- TaMo(100) (Cmmm), 11.2 Å thin film: GGA-PBEsol surface energy 3.56 J m-2
- GeZrO$_{4}$(010) (P2$_{1}$/m), 5.6 Å thin film: GGA-PBE surface energy 0.96 J m-2
- polar orthorhombic HfO$_{2}$(100) (Pca2$_{1}$), 5.2 Å thin film: SevenNet-l3i5 (machine-learned potential) (remark: doubtful: the cells may differ in a second way, such as a distortion that only some of them made, so their differences needn't come from the stated change) surface energy 1.04 J m-2
- PtPdSi$_{2}$(010) (Pmc2$_{1}$), 12.2 Å thin film: GGA-PBE surface energy 1.88 J m-2
- Ti$_{2}$CO(10$\bar{1}$0) (R$\bar{3}$m), 5.2 Å thin film: MACE-MPA-0 (machine-learned potential) surface energy 2.94 J m-2
- thortveitite-type In$_{2}$Ge$_{2}$O$_{7}$(110), 10.6 Å thin film: optB88-vdW (remark: doubtful: it includes the strain energy of another functional's geometry) surface energy 1.01 J m-2
- InGaNAs(11$\bar{2}$0) (R3m), 5.4 Å thin film: PET-MAD-S 1.6 (machine-learned potential) surface energy 0.21 J m-2
- PdNiGeSi(100) (Pmn2$_{1}$), 3.5 Å thin film: PW91 (remark: doubtful: it includes the strain energy of another functional's geometry) surface energy 1.13 J m-2
- β-MoSi2 (P6222), (0001) surface, 4.4 Å film: GGA-PBE (remark: doubtful: it includes the strain energy of another functional's geometry) surface energy 2.05 J m-2
- hcp Ni(0001) (P6$_{3}$/mmc), 6.0 Å thin film: GGA-PBEsol surface energy 2.21 J m-2 [experimental value: Ni (Fm-3m): mean surface energy 2.28 J/m² (crystal-vapor)]
- FeCo$_{2}$Si(110) (Fm$\bar{3}$m), 3.9 Å thin film: CHGNet 0.3.0 (machine-learned potential) surface energy 1.05 J m-2
- WMoN2 (Imm2), (100) surface, 4.3 Å film: r2SCAN+rVV10 (remark: doubtful: it includes the strain energy of another functional's geometry) surface energy 2.51 J m-2
- CsKS(110) (F$\bar{4}$3m), 5.5 Å thin film: PET-OMAD-S (machine-learned potential) surface energy 0.17 J m-2
- CrF$_{2}$(001) (P2$_{1}$/c), 4.7 Å thin film: GGA-PBEsol surface energy 0.78 J m-2
- Ag2In (R3m), (11-20) surface, 7.6 Å film: MACE-MPA-0 (machine-learned potential) surface energy 0.53 J m-2
- MoNi(101) (P4/mmm), 10.7 Å thin film: GGA-PBE (remark: doubtful: it includes the strain energy of another functional's geometry) surface energy 2.24 J m-2
- AlN(110) (F$\bar{4}$3m), 6.2 Å thin film: r²SCAN (remark: doubtful: it includes the strain energy of another functional's geometry) surface energy 2.50 J m-2
- L12 ZnPt$_{3}$(111) (Pm$\bar{3}$m), 9.1 Å thin film: GGA-PBE surface energy 1.38 J m-2
- SnGe4Se2Te3 (Cm), (010) surface, 6.2 Å film: DFT-LDA (remark: doubtful: it includes the strain energy of another functional's geometry) surface energy 0.50 J m-2
- PdTe2 (P-3m1), (10-10) surface, 7.1 Å film: GGA-PBEsol (remark: doubtful: it includes the strain energy of another functional's geometry) surface energy 0.48 J m-2
- zinc-blende GaSb (F-43m), (110) surface, 6.5 Å film: LAK (remark: doubtful: it includes the strain energy of another functional's geometry) surface energy 0.56 J m-2
- VFe2Al (Fm-3m), (110) surface, 8.0 Å film: GGA-PBEsol (remark: doubtful) surface energy 3.15 J m-2
- In$_{4}$GaAs$_{2}$Sb$_{3}$(11$\bar{2}$0) (R3m), 8.9 Å thin film: MACE-MPA-0 (machine-learned potential) surface energy 0.39 J m-2
- HfWN$_{2}$(11$\bar{2}$0) (P$\bar{6}$m2), 5.9 Å thin film: MACE-MPA-0 (machine-learned potential) surface energy 1.19 J m-2